r²SCAN+D3(BJ) run on PtN2O2 (space group R-3m), at 3 GPa finished: lowest Γ-point phonon frequency excluding acoustic modes (imaginary reported as negative) = 85.85 cm^-1
PET-OMat-S (machine-learned potential) run on InGaNAs (space group Pmn2_1) finished: lowest Γ-point phonon frequency excluding acoustic modes (imaginary reported as negative) = 71.30 cm^-1
DFT (PBEsol) run on GaPd2MgSr (space group I-4m2) finished: lowest Γ-point phonon frequency excluding acoustic modes (imaginary reported as negative) = 97.67 cm^-1, basal-plane ρe-ph at 300 K = 10.68 μΩ cm, c-axis electron-phonon resistivity at 300 K = 15.83 μΩ cm, dimensionless electron–phonon coupling λel-ph = 0.298, electron MFP at 300 K = 12.09 nm
rVV10 run on Nb2TaS2Se4 (space group P3m1), at the lattice parameters of TaPt2S2Se4 finished: lowest Γ-point phonon frequency excluding acoustic modes (imaginary reported as negative) = 33.80 cm^-1